r²SCAN run on Mg2HgF6 (P42/mnm), (110) surface finished: CO adsorption energy with the functional used in this calculation = -0.44 eV
r²SCAN run on Y2AlCr2F15(10-110) slab (R-3c) finished: CO adsorption energy with the functional used in this calculation = -1.11 eV, internal bond length r of CO(ads) = 1.118 Å
r²SCAN run on Mg2GaF7 (P42/mnm), (001) surface finished: CO adsorption energy with the functional used in this calculation = -0.78 eV
r²SCAN run on β-PbF2(111) slab finished: CO adsorption energy with the functional used in this calculation = -0.08 eV, internal bond length r of CO(ads) = 1.126 Å